Simulation summary

At the py-sc-fermi, on r²SCAN's energies with HSE06's band edges level, BiSbO4 (#2) (put: donor, on: anion, density: saturated, kelvin: 300, level: hse06-edges) shows a base-10 logarithm of the conduction-band electron concentration (cm⁻³) at room temperature of 9.1, a log10 of the dissolved n-type dopant concentration (atoms/cm³) of 18.1 and an EC − EF at room temperature of 0.64 eV.